According to r²SCAN, Ce$_2$Ni$_3$RuAl$_2$ [#156] has a ρ of 7.46 g/cm³, a signed distance to the hull of all other phases (positive above) of 121 meV atom⁻¹, a cohesive energy of 4.88 eV per atom and an electronic DOS g(E$_F$) of 0.84 per eV per atom.

According to r²SCAN, ThCuSi [#194] has a max. atomic moment of 0.14 Bohr magnetons, a J$_s$ of 0.09 T, a magnitude of the spin polarization at the Fermi level of 51 % and a ferromagnetic stabilization energy relative to the lowest competing magnetic order of 12 meV per magnetic atom.

At the HSE06+D3 level, KPbIF2 [I4mm] shows a formation energy per atom of -2.15 eV per atom.

According to r²SCAN+rVV10, EuSO4 [P4/n] has a mean atomic volume of 12.4 Å³/atom.

At the a study of an altermagnet's splitting in HSE06 (with r²SCAN+rVV10's k-mesh correction) level, BaFeON [#24] (remark: from a coarse k-mesh) shows an average altermagnetic splitting ⟨ΔE⟩ from HSE06 of 0.081 eV.

According to GGA-PBE, YTa$_2$B$_6$ [#191] has a net magnetic moment μ of 0.00 μB/atom.

According to r²SCAN+U, RbFe(SO$_4$)$_2$ [#147] has a net magnetic moment μ of 0.00 μB/atom.

According to r²SCAN, Tl$_3$PS$_4$ (thallium tetrathiophosphate) [#173] has a relative mass taken up as O$_2$ in the first step of 6.2 %.